DFT results

HSE06 ΔSCF on r²SCAN+rVV10 geometries predicts that a surface Hf atom (bonded to 6 O, and to Cl of the adsorbate; 1.1 Å below the adsorbate-free surface's top heavy atom) beside intact adsorbed BCl3 on bare m-HfO2(001) surface (0.95 nm⁻² coverage) (remark: its lab check passed, but had no case like this; the surface is metastable, as it has a lower form; at best metastable, as a reacted form is lower; a bond of the surface opens; less sure for a transition metal in a compound) has a hafnium 4f7/2 core-electron binding energy shift (ΔCEBE) from the same level in the substrate of -0.26 eV.